DFT results

Calculations on NbAl3 (space group I4/mmm) (D022 lattice held at a constant hydrostatic tension of 2 GPa and strained in tension along [001], other stresses relaxed, stress and strain counted from the hydrostatically loaded state) with r²SCAN yield an ε_trans (⊥ load, ⊥ [100]) at ε_axial = +15% of -1.0 %.
Calculations on ScN (space group Fm-3m) (under uniaxial tension along [110], all other stress components relaxed) with r²SCAN (remark: past the first instability in r2SCAN) yield a transverse strain along [001] at 37.5% tensile strain of -7.6 %.
Calculations on ZnO (space group P6_3mc) (wurtzite-type, uniaxial tension along [0001] superimposed on a constant 4 GPa hydrostatic pressure, other stresses relaxed, stress and strain excluding the hydrostatic preload) with r²SCAN yield an ε_trans (⊥ load, ⊥ [2-1-10]) at ε_axial = +15% of -4.4 %, an ε_trans (⊥ load, ⊥ [2-1-10]) at ε_axial = +17.5% of -4.8 %, an ε_trans (⊥ load, ⊥ [2-1-10]) at ε_axial = +18.8% of -4.7 %, an ε_trans (⊥ load, ⊥ [2-1-10]) at ε_axial = +20% of -4.6 %, an ε_trans (⊥ load, ⊥ [2-1-10]) at ε_axial = +21.2% of -4.2 % and an ε_trans (⊥ load, ⊥ [2-1-10]) at ε_axial = +22.5% of 0.5 %.
With r²SCAN, we obtain for an ordered alloy with antimony at a site fraction x = 1/16 on the germanium sublattice of Ge (space group Fd-3m) (charge-neutral Ge15Sb cell with R3m symmetry, under [111] uniaxial tensile stress, remaining stresses zero) an ε_trans (⊥ load, ⊥ [1-10]) at ε_axial = +1% of -0.3 %, an ε_trans (⊥ load, ⊥ [1-10]) at ε_axial = +2.5% of -0.6 %, an ε_trans (⊥ load, ⊥ [1-10]) at ε_axial = +5% of -1.0 %, an ε_trans (⊥ load, ⊥ [1-10]) at ε_axial = +7.5% of -1.3 %, an ε_trans (⊥ load, ⊥ [1-10]) at ε_axial = +10% of -1.6 % and an ε_trans (⊥ load, ⊥ [1-10]) at ε_axial = +12.5% of -1.8 %.